Simulation summary

1. indium gallium zinc oxide (ZnInGaO4) (space group R3m, no. 160), As incorporated on the O sublattice, on the 3a site with 1 Ga + 3 Zn neighbours at a mean 1.98 Å: r2SCAN number of unpaired electrons in the +5 charge state 0.0, number of unpaired electrons in the +1 charge state 0.0, number of unpaired electrons in the 0 charge state 1, number of unpaired electrons in the -1 charge state 0.0